- Au$_3$Ru (Cmmm, #65): BEEF-vdW density of states N(E) averaged over approximately E$_F$ ± 0.2 eV 0.754 states/eV per atom, average electron speed at the Fermi level 3.717 10⁵ m/s